Simulation summary

Crystal & Symmetry & System & Method & Result \\
\hline
ScYO3 & R3 & neutral Sc vacancy defect (site 2 of 2), 30-atom supercell & DFT-HSE06 & mean outward displacement of first-shell atoms from the defect site 0.327 Å; maximum change in position of a host atom 0.404 Å \\
GeS2 & Fdd2 & Cd atom occupying a Ge lattice site (site 1 of 2), 1/12 substitution & DFT-HSE06 & ΔE_sub 1.29 eV \\